We ran HSE06 on r2SCAN geometries on silicon-doped cubic BN (space group F-43m), 6.25% N-site substitution, 5.3×10²¹ cm⁻³ (periodic array of neutral dopants, at the undoped r2SCAN lattice, site symmetry -43m, no spin-orbit coupling) (remark: not checked against measurements; another form is close in energy, and other methods may prefer it; its carriers are neither clearly free nor bound; the valence band edge is ill-defined) and found that its theoretical mean energy of the second-lowest majority-spin in-gap impurity band relative to the VBM is 1.56 eV, its theoretical second-lowest majority-spin gap impurity band minimum relative to the VBM is 1.22 eV, its theoretical E_top of the second-lowest majority-spin gap impurity band, referenced to EV is 1.90 eV, its occupation of the second-lowest majority-spin in-gap impurity band is 100 %, its Si projection of the second majority-spin impurity band up from the bottom of the gap is 24 % and its projected weight on the silicon dopant's neighbours of the second-lowest majority-spin impurity band in the band gap is 30 %. We ran TASK on r2SCAN+rVV10 geometries on 2H-MoSe2 (P63/mmc) with F on 6.25% of the Se sites (2.0×10²¹ cm⁻³) (bulk layered crystal, periodic array of neutral dopants, at the undoped r2SCAN+rVV10 lattice, site symmetry m, no spin-orbit coupling) (remark: not checked against measurements; another form is close in energy, and other methods may prefer it) and found that its theoretical mean energy of the second-lowest majority-spin in-gap impurity band relative to the VBM is 1.24 eV, its theoretical second-lowest majority-spin gap impurity band minimum relative to the VBM is 1.01 eV, its theoretical E_top of the second-lowest majority-spin gap impurity band, referenced to EV is 1.48 eV, its occupation of the second-lowest majority-spin in-gap impurity band is 0.0 %, its F projection of the second majority-spin impurity band up from the bottom of the gap is 3 % and its projected weight on the fluorine dopant's neighbours of the second-lowest majority-spin impurity band in the band gap is 80 %. When the F-43m AlSb host with oxygen incorporated at 1.56% of the antimony lattice positions (2.7×10²⁰ cm⁻³) (periodic array of neutral dopants, at the undoped r2SCAN+rVV10 lattice, site symmetry 3m, no spin-orbit coupling) is calculated with TASK on r2SCAN geometries (remark: not checked against measurements), the theoretical mean energy of the second-lowest majority-spin in-gap impurity band relative to the VBM is 1.88 eV, the theoretical second-lowest majority-spin gap impurity band minimum relative to the VBM is 1.65 eV, the theoretical E_top of the second-lowest majority-spin gap impurity band, referenced to EV is 2.05 eV, the occupation of the second-lowest majority-spin in-gap impurity band is 0.0 %, the O projection of the second majority-spin impurity band up from the bottom of the gap is 5 % and the projected weight on the oxygen dopant's neighbours of the second-lowest majority-spin impurity band in the band gap is 26 %. When 4H-SiC (P63mc) with V on 6.25% of the Si sites (3.0×10²¹ cm⁻³) (periodic array of neutral dopants, site beside 4 C (quasi-cubic), at the undoped r2SCAN lattice, no spin-orbit coupling) is calculated with r2SCAN (remark: not checked against measurements), the theoretical mean energy of the second-lowest majority-spin in-gap impurity band relative to the VBM is 1.73 eV, the theoretical second-lowest majority-spin gap impurity band minimum relative to the VBM is 1.39 eV, the theoretical E_top of the second-lowest majority-spin gap impurity band, referenced to EV is 1.90 eV, the occupation of the second-lowest majority-spin in-gap impurity band is 11 %, the V projection of the second majority-spin impurity band up from the bottom of the gap is 82 % and the projected weight on the vanadium dopant's neighbours of the second-lowest majority-spin impurity band in the band gap is 6 %.